Calculated properties

| compound | case | method | remark | ΔE_rxn (to separated products) [eV] |
|---|---|---|---|---|
| clean alpha-Al2O3 (0001) | etch step (*Br)2(*O)3AlBr → the surface without it + AlBr3(g) (AlBr3 leaving; once the site has reacted with 3 HBr), 1.37 nm² cell | RPBE//r²SCAN+rVV10 | not checked against measurements; other bonds change too | 4.17 |